Simulation summary

| Compound | System | Functional | Remark | Energy relative to AbC AccA stacking [meV per unit cell] | d_int (distance between the layers' facing atomic planes) [Å] | Change in electrostatic potential from the bottom vacuum to the top vacuum [mV] |
|---|---|---|---|---|---|---|
| antiparallel bilayer of GaSe-type AlSe on ZrS2 in AbC CbbC stacking | stacking listed bottom to top, anions in uppercase, layers strained to a common in-plane lattice constant | r2SCAN+rVV10 | not checked against measurements | 66.24 | 3.733 | 155.1 |